Calculated properties

* Sc4PTeSeS (P2/m, no. 10): PET-OMAD-S (machine-learned potential) (remark: without LO-TO splitting) highest phonon wavenumber at q = 0 (without LO–TO splitting) 355 cm⁻¹
* hafnium magnesium titanium antimonide HfMgTi2Sb2 (I4mm, no. 107), lattice fixed to that of HfMgTi2Bi2: PBEsol+DMFT largest paramagnetic-state d-shell local moment at long times 0.353 μ_B, maximum equal-time d-shell moment 1.713 μ_B, quasi-particle mass in units of the bare band mass 1.274
* silver gold sulfide AgAuS (P2_1/m, no. 11): PET-OMat-S+D3(BJ) (machine-learned potential) cell volume per atom 22 Å³ per atom
* HfNiSi2 (Pmn21), on the lattice of NiPtSi2: DFT (PBEsol) density of states within about 0.2 eV of the Fermi energy 0.304 states/eV per atom
* Mn5SeTe4 (I-4m2, no. 119), lattice fixed to that of Cd5SeTe4: TM largest on-site spin moment 4.455 μ_B
* Sc-Pt-Al-Pb compound Sc2PtAl4Pb2 (I4/mmm, no. 139), lattice fixed to that of Sc2PtAl4Ge2: DFT-LDA density of states within about 0.2 eV of the Fermi energy 0.324 states/eV per atom
* Mg3Mn3Se2Te4 (P3m1, no. 156): DFT (PBEsol) GH 11.36 GPa, E_VRH 31.37 GPa, elastic constant C11 60.48 GPa, elastic constant C12 37.66 GPa, elastic constant C13 33.74 GPa, elastic constant C33 61.15 GPa
* Ba3As2P (P-62m, no. 189): PET-OMat-S+D3(BJ) (machine-learned potential) E_form -1.0 eV/atom
* yttrium scandium oxide YScO4 (Cm, no. 8), (001)-plane biaxial strain: +1%: DD-r2SCANH calculated Eg 6.2 eV
* Ni2F5 (C2/c): DFT (PBEsol) density 4.799 g/cm^3, mean nearest-neighbour distance 1.897 Å, lattice constant a 12.18 Å, unit-cell edge length b 4.684 Å, lattice constant c 5.295 Å, angle β between the conventional lattice vectors a and c 103.2 °
* Ag-Cu compound Ag5Cu3 (I4mm, no. 107): DFT-LDA (remark: doubtful: it includes the strain energy of another functional's geometry) E_form 0.1 eV/atom
* LiBSe2 (I-42d, no. 122): MS0 electron effective mass m* 0.41 m_e